First-principles data

- free-standing (010) slab of polar orthorhombic (Pca21) ZrO2 with 6 cation layers, polar axis c, with 2 NH3 taken up on each face per 27 Å² cell: LDA on r²SCAN+rVV10 geometries (remark: not checked against measurements) surface energy per unit area (mean of both faces, relative to the crystal and free NH3 at 0 K) 0.28 J m⁻², total energy referenced to the bulk monoclinic (P21/c) crystal and isolated NH3 molecules at T = 0 K 119.7 meV per cation, energy of the uncleaved crystal above the bulk monoclinic phase (space group P21/c) 40.1 meV per cation, reaction energy per NH3 taken up by the bare film (negative if exothermic) -1.376 eV